Calculated properties

| Crystal | Space group | Method | Result |
|---|---|---|---|
| ZnNi₇Ca₂As₃ | I4̄m2, tetragonal | r²SCAN | states at the Fermi level per eV per atom of its element (Ca 3d) 0.17; states at the Fermi level per eV per atom of its element (Ni 3d) 0.73; states at the Fermi level per eV per atom of its element (Zn 3d) 0.008; states at the Fermi level per eV per atom of its element (As 4s) 0.014; states at the Fermi level per eV per atom of its element (As 4p) 0.37 |
| AuHgNaS₂ | Pccm, orthorhombic | r²SCAN+rVV10 shifted to the HSE06 gap | onset of direct absorption at 1 per μm 2.84 eV; calculated onset above band gap 0.25 eV; onset of direct absorption at 10 per μm 3.24 eV; direct absorption at 589 nm 0.00 per μm; efficiency of an ideal solar cell 0.5 μm thick by direct absorption 5.9 % |
| CsPd2Bi | Pmmn | r²SCAN+rVV10 | plasma frequency 3.95 eV; rms Fermi velocity 5.59 ×10⁵ m/s; resistivity times mean free path 20.7 ×10⁻¹⁶ Ω m²; lowest plasma frequency 0.70 eV; highest plasma frequency 5.19 eV; resistivity times mean free path along best axis 11.7 ×10⁻¹⁶ Ω m² |
| Ti₇S₁₂ | P1̄, triclinic | HSE06 | calculated band gap 0.0 eV |
| WCr₄F₁₂ | I4/mmm, tetragonal | r²SCAN+U | mean Bader charge (Cr) 1.63 e; mean Bader charge (W) 2.72 e; mean Bader charge (F) -0.77 e |
| RbCu2H3Se2O10 | C2/m | r²SCAN | distance to the next valence band of its spin 0.45 eV |
| Cu2S | R-3m | r²SCAN | electrons per atom (filled shells, Cu 3d) 9.7; band centre from the valence band top (filled shells, Cu 3d) -2.11 eV; electrons per atom (filled shells, S 3p) 4.8; band centre from the valence band top (filled shells, S 3p) -3.89 eV |
| GaCoTa | P6̄2m, hexagonal | r²SCAN | states at the Fermi level 0.072 per eV per atom |
| CsTlPb2Br6 | R3 | HSE06 | calculated band gap 2.9 eV |
| Na₂TeCl₅ | Cmcm, orthorhombic | r²SCAN+rVV10 | field gradient Vzz (Na) -0.52 ×10²¹ V/m²; field gradient's asymmetry (Na) 0.08; quadrupole coupling size (Na) 1.30 MHz; highest NQR line (Na) 0.649 MHz; field gradient Vzz (Te) -92.3 ×10²¹ V/m²; field gradient's asymmetry (Te) 0.04 |
| TmSbO₄ | P2₁/c, monoclinic | r²SCAN | energy of formation -2.7 eV/atom |
| CaRu2GeN | Cmcm | r²SCAN | electrons per atom (filled shells, Ru 4d) 7.2; band centre from the Fermi level (filled shells, Ru 4d) -2.80 eV; electrons per atom (filled shells, Ge 4s) 1.4; band centre from the Fermi level (filled shells, Ge 4s) -9.61 eV; electrons per atom (filled shells, Ge 4p) 3.0; band centre from the Fermi level (filled shells, Ge 4p) -3.68 eV |